Simulation summary

Task: estimate the r2SCAN+rVV10 result for free-standing TiO2 in the rutile structure (P42/mnm, (110) slab, thickness = 6 cation layers) (p(2×1), clean surfaces, 2 La on Ti sites plus 1 O vacancy per 38 Å², dopants one cation layer below the surface) (remark: not checked against measurements).
Answer: mean change on doping in the bond vectors of cation layer 1 (counted from the face near the dopants) 0.23 Å, mean change on doping in the bond vectors of cation layer 2 (counted from the face near the dopants) 1.14 Å, mean change on doping in the bond vectors of cation layer 3 (counted from the face near the dopants) 0.25 Å, mean change on doping in the bond vectors of cation layer 4 (counted from the face near the dopants) 0.10 Å, mean change on doping in the bond vectors of cation layer 5 (counted from the face near the dopants) 0.02 Å and mean change on doping in the bond vectors of cation layer 6 (counted from the face near the dopants) 0.01 Å

Task: estimate the r2SCAN+rVV10 result for a free-standing (-111) film of 6 cation layers cut from monoclinic (P21/c) Hf0.5Zr0.5O2 (Hf and Zr in alternate planes, bare, doped with 1 La for Hf and 1 F for O per 44 Å² cell, dopants in the outermost cation layer) (remark: not checked against measurements).
Answer: mean change on doping in the bond vectors of cation layer 1 (counted from the face near the dopants) 0.29 Å, mean change on doping in the bond vectors of cation layer 2 (counted from the face near the dopants) 0.07 Å, mean change on doping in the bond vectors of cation layer 3 (counted from the face near the dopants) 0.02 Å, mean change on doping in the bond vectors of cation layer 4 (counted from the face near the dopants) 0.01 Å, mean change on doping in the bond vectors of cation layer 5 (counted from the face near the dopants) 0.00 Å and mean change on doping in the bond vectors of cation layer 6 (counted from the face near the dopants) 0.00 Å

Task: estimate the r2SCAN+rVV10 result for an unsupported 6-cation-layer HfO2 (101) slab cleaved from the tetragonal P42/nmc phase (indexed on a 3.6 × 3.6 × 5.2 Å cell, 2 H2O adsorbed on each face, 2 Y substituting for Hf and 1 O vacancy per 45 Å² cell, dopants in the central layers) (remark: not checked against measurements; the doped film is only metastable; sensitive to the arrangement of H).
Answer: mean change on doping in the bond vectors of cation layer 1 (counted from the face with the higher vacuum level before doping) 0.05 Å, mean change on doping in the bond vectors of cation layer 2 (counted from the face with the higher vacuum level before doping) 0.10 Å, mean change on doping in the bond vectors of cation layer 3 (counted from the face with the higher vacuum level before doping) 0.22 Å, mean change on doping in the bond vectors of cation layer 4 (counted from the face with the higher vacuum level before doping) 0.49 Å, mean change on doping in the bond vectors of cation layer 5 (counted from the face with the higher vacuum level before doping) 0.42 Å and mean change on doping in the bond vectors of cation layer 6 (counted from the face with the higher vacuum level before doping) 0.17 Å

Q: What does r2SCAN+rVV10 give for a free-standing (001) film of 6 cation layers cut from polar orthorhombic (Pca21) Hf0.5Zr0.5O2 (polar axis c, Hf and Zr in alternate planes, 1×2 cell, with 2 × (OH⁻ added on the positive face and H⁺ added on the negative face), doped with 1 Sr for Hf and 1 O vacancy per 53 Å² cell, dopants in the outermost cation layer at the polarization's positive face) (remark: not checked against measurements; includes a lasting rearrangement of the host)?
A: The mean change on doping in the bond vectors of cation layer 1 (counted from the polarization's positive face) is 0.60 Å, the mean change on doping in the bond vectors of cation layer 2 (counted from the polarization's positive face) is 0.20 Å, the mean change on doping in the bond vectors of cation layer 3 (counted from the polarization's positive face) is 0.07 Å, the mean change on doping in the bond vectors of cation layer 4 (counted from the polarization's positive face) is 0.02 Å, the mean change on doping in the bond vectors of cation layer 5 (counted from the polarization's positive face) is 0.01 Å and the mean change on doping in the bond vectors of cation layer 6 (counted from the polarization's positive face) is 0.00 Å.

Task: estimate the r2SCAN+rVV10 result for an antipolar Pbca ZrO2 (001) slab in vacuum (6 cation layers) (indexed to lattice parameters 10.1, 5.3 and 5.1 Å, clean slab, each 53 Å² surface cell containing 1 O vacancy and 2 La on outermost-layer Zr sites) (remark: not checked against measurements).
Answer: mean change on doping in the bond vectors of cation layer 1 (counted from the face near the dopants) 0.79 Å, mean change on doping in the bond vectors of cation layer 2 (counted from the face near the dopants) 0.29 Å, mean change on doping in the bond vectors of cation layer 3 (counted from the face near the dopants) 0.08 Å, mean change on doping in the bond vectors of cation layer 4 (counted from the face near the dopants) 0.04 Å, mean change on doping in the bond vectors of cation layer 5 (counted from the face near the dopants) 0.02 Å and mean change on doping in the bond vectors of cation layer 6 (counted from the face near the dopants) 0.01 Å

Q: What does r2SCAN+rVV10 give for a Pca2_1 ZrO2 (100) slab in vacuum (6 cation layers) (polar axis c, bare 1×2 supercell (51 Å²), 2 Dy_Zr and 1 V_O in the middle layers) (remark: not checked against measurements; the doped film is only metastable)?
A: The mean change on doping in the bond vectors of cation layer 1 (counted from the surface, mean of both faces) is 0.18 Å, the mean change on doping in the bond vectors of cation layer 2 (counted from the surface, mean of both faces) is 0.23 Å and the mean change on doping in the bond vectors of cation layer 3 (counted from the surface, mean of both faces) is 0.24 Å.

Task: estimate the r2SCAN+rVV10 result for a free-standing (-111) film of 6 cation layers cut from monoclinic (P21/c) HfO2 (bare, doped with 1 N for O and 1 F for O per 44 Å² cell, dopants in the middle layers) (remark: not checked against measurements).
Answer: mean change on doping in the bond vectors of cation layer 1 (counted from the surface, mean of both faces) 0.03 Å, mean change on doping in the bond vectors of cation layer 2 (counted from the surface, mean of both faces) 0.04 Å and mean change on doping in the bond vectors of cation layer 3 (counted from the surface, mean of both faces) 0.07 Å

Q: What does r2SCAN+rVV10 give for an unsupported 6-cation-layer HfO2 (-111) slab cleaved from the monoclinic P21/c phase (2×1 in-plane supercell, bare slab, 2 Al replacing Hf plus 1 O vacancy in a 87 Å² cell, dopants in the topmost cation layer) (remark: not checked against measurements)?
A: The mean change on doping in the bond vectors of cation layer 1 (counted from the face near the dopants) is 0.43 Å, the mean change on doping in the bond vectors of cation layer 2 (counted from the face near the dopants) is 0.14 Å, the mean change on doping in the bond vectors of cation layer 3 (counted from the face near the dopants) is 0.06 Å, the mean change on doping in the bond vectors of cation layer 4 (counted from the face near the dopants) is 0.02 Å, the mean change on doping in the bond vectors of cation layer 5 (counted from the face near the dopants) is 0.01 Å and the mean change on doping in the bond vectors of cation layer 6 (counted from the face near the dopants) is 0.01 Å.

Task: estimate the r2SCAN+rVV10 result for an unsupported 6-cation-layer HfO2 (001) slab cleaved from the monoclinic P21/c phase (p(2×1), clean surfaces, 1 substitutional Ta at Hf sites with 1 N at O sites per 53 Å² cell, dopants in the middle of the film) (remark: not checked against measurements).
Answer: mean change on doping in the bond vectors of cation layer 1 (counted from the surface, mean of both faces) 0.01 Å, mean change on doping in the bond vectors of cation layer 2 (counted from the surface, mean of both faces) 0.02 Å and mean change on doping in the bond vectors of cation layer 3 (counted from the surface, mean of both faces) 0.05 Å

Task: estimate the r2SCAN+rVV10 result for a substrate-free ultrathin film of anatase-type TiO2 (parent space group I41/amd, (101) orientation, 6 cation layers) (bare 2×1 supercell of 39 Å² with 1 Ge substituting for Ti, dopants in the surface cation layer) (remark: not checked against measurements).
Answer: mean change on doping in the bond vectors of cation layer 1 (counted from the face near the dopants) 0.08 Å, mean change on doping in the bond vectors of cation layer 2 (counted from the face near the dopants) 0.03 Å, mean change on doping in the bond vectors of cation layer 3 (counted from the face near the dopants) 0.01 Å, mean change on doping in the bond vectors of cation layer 4 (counted from the face near the dopants) 0.00 Å, mean change on doping in the bond vectors of cation layer 5 (counted from the face near the dopants) 0.00 Å and mean change on doping in the bond vectors of cation layer 6 (counted from the face near the dopants) 0.00 Å

Q: What does r2SCAN+rVV10 give for a substrate-free ultrathin film of anatase-type TiO2 (parent space group I41/amd, (101) orientation, 6 cation layers) (bare 2×1 supercell of 39 Å² with 1 Hf substituting for Ti, dopants in the surface cation layer) (remark: not checked against measurements)?
A: The mean change on doping in the bond vectors of cation layer 1 (counted from the face near the dopants) is 0.10 Å, the mean change on doping in the bond vectors of cation layer 2 (counted from the face near the dopants) is 0.04 Å, the mean change on doping in the bond vectors of cation layer 3 (counted from the face near the dopants) is 0.02 Å, the mean change on doping in the bond vectors of cation layer 4 (counted from the face near the dopants) is 0.01 Å, the mean change on doping in the bond vectors of cation layer 5 (counted from the face near the dopants) is 0.00 Å and the mean change on doping in the bond vectors of cation layer 6 (counted from the face near the dopants) is 0.00 Å.

Q: What does r2SCAN+rVV10 give for free-standing GeO2 in the rutile structure (P42/mnm, (110) slab, thickness = 6 cation layers) (2×1, bare, 1 Hf for Ge per cell (36 Å²), dopants in the middle layers of the film) (remark: not checked against measurements)?
A: The mean change on doping in the bond vectors of cation layer 1 (counted from the surface, mean of both faces) is 0.01 Å, the mean change on doping in the bond vectors of cation layer 2 (counted from the surface, mean of both faces) is 0.01 Å and the mean change on doping in the bond vectors of cation layer 3 (counted from the surface, mean of both faces) is 0.06 Å.

Q: What does r2SCAN+rVV10 give for an unsupported 6-cation-layer Hf0.5Zr0.5O2 (101) slab cleaved from the tetragonal P42/nmc phase (indexed on a 3.6 × 3.6 × 5.2 Å cell, Hf and Zr in alternate planes, bare, doped with 2 N for O and 1 O vacancy per 45 Å² cell, dopants in the middle layers) (remark: not checked against measurements; the doped film is only metastable)?
A: The mean change on doping in the bond vectors of cation layer 1 (counted from the surface, mean of both faces) is 0.19 Å, the mean change on doping in the bond vectors of cation layer 2 (counted from the surface, mean of both faces) is 0.27 Å and the mean change on doping in the bond vectors of cation layer 3 (counted from the surface, mean of both faces) is 0.17 Å.